{"compound": "Al2SeTe2 monolayer, α-In2Se3 structure, selenium-aluminum-tellurium-aluminum-tellurium from the bottom", "system": "uniform polarization switching at frozen lattice from the bottom-fourfold, top-sixfold state, s is the path length over every atom, polar form with fourfold metal below", "method": "r²SCAN+rVV10", "remark": "not checked against measurements", "ΔV at s = 0.37 Å (vacuum above minus vacuum below) [V]": -1.37, "ΔV at s = 0.75 Å (vacuum above minus vacuum below) [V]": -1.27, "ΔV at s = 1.27 Å (vacuum above minus vacuum below) [V]": -1.01, "ΔV at s = 1.63 Å (vacuum above minus vacuum below) [V]": -0.79, "ΔV at s = 2.03 Å (vacuum above minus vacuum below) [V]": -0.45, "ΔV at s = 2.52 Å (vacuum above minus vacuum below) [V]": 0.21}
{"compound": "initially clean asymmetric-dimer Si(100)-p(2×2) with H added to a coverage of 3.4 × 10¹⁴ atoms/cm²", "system": "recoil ejection of H from the surface, T = 0 K, cell area A = 1.18 nm², E_recoil = 3.7 eV, outward and ⊥ surface, outermost H bound to 1 surface Si, single trajectory", "method": "r²SCAN molecular dynamics", "vertical rise Δz of H at 2.14 fs [angstrom]": 0.53, "vertical rise Δz of H at 4.94 fs [angstrom]": 1.05, "vertical rise Δz of H at 9.13 fs [angstrom]": 1.56, "vertical rise Δz of H at 15.1 fs [angstrom]": 2.05}
{"compound": "reaction SiClN(C(CH3)(NCH(CH3)2))(CH(CH3)2)* → SiN(C(CH3)(NCH(CH3)2))(CH(CH3)2)* + Cl* on Ni/Si-terminated NiSi(010) (axes b < a < c)", "method": "r²SCAN+rVV10//rev-vdW-DF2", "remark": "not checked against measurements; the surface itself rearranges", "reaction energy at infinite separation of the adsorbed species [eV]": -0.52}
{"compound": "combined attack of H3PO4(aq) and H3O⁺(aq) that cleaves the Si–N bond in silicon nitride modeled as the cluster SiH(OH)2-NHSiH3", "system": "1 M pre-complexed etchant, +3 explicit H2O, associative route", "method": "ωB97M-V/SMD//B3LYP-D4", "remark": "this method missed its lab check; the change with temperature is unreliable; ωB97M-V's Si-N barriers are far below those from measured etch rates", "Gibbs free energy of activation ΔG‡ at 80 °C for the greatest climb from the reactants or any previously reached minimum [kJ/mol]": 31.3, "per-bond log10 TST rate (rate in s⁻¹) for 1 M preassociated etchant at T = 80 °C": 8.2, "Gibbs free energy of activation ΔG‡ at 160 °C for the greatest climb from the reactants or any previously reached minimum [kJ/mol]": 46.9, "per-bond log10 TST rate (rate in s⁻¹) for 1 M preassociated etchant at T = 160 °C": 7.3}
{"compound": "amorphous SiC:H with a hydrogen content of 42 at.% (simulation cell Si40C44H60)", "system": "reaction Si-Si + H2S → Si-SH + H-Si of one molecule with one Si-Si bond, at one 2.21 Å bond picked for a low transition state, with the attacked Si bonded to 1 H, 2 C and 1 Si, and the leaving Si to 3 C and 1 Si at angles of 88°, 100° and 115° to the bond", "method": "PBE0-D3(BJ) on r²SCAN+rVV10 geometries", "remark": "not checked against measurements; the glass is a bond-switching model", "insertion energy of the intact molecule from the gas phase to a site beside the bond in the empty glass [eV]": -0.08}
{"compound": "hydrogen interstitial defect in a-In-Y-O, In/Y = 5/1", "system": "site mean", "method": "DFT-r2SCAN", "remark": "a learned potential made the glass; not checked against measurements; the RPA puts such levels lower in energy", "E_CBM − ε(+1/-1) (hydride only for q = -1) [eV]": -1.01}
{"compound": "the product complex of the gas-phase ligand exchange MoH2Cp2 + SiCl4 → MoHCp2Cl + SiHCl3", "system": "singlet", "method": "ωB97X-D3(BJ)", "S_rel (298 K, 1 bar, separated reactants as zero) [J/(mol K)]": -140.3, "q_Hirshfeld (first reactant fragment) [e]": 0.32}
{"compound": "rock-salt TiC", "space_group": "Fm-3m", "system": "Y on Ti's site", "method": "RPBE", "remark": "not checked against measurements", "relaxation volume [Å^3]": 11.0, "strain derivative of the formation energy under tensile biaxial strain in the (001) plane [meV/%]": -248, "dE_f/dε (uniaxial stress ∥ [100], tensile ε > 0) [meV/%]": -99}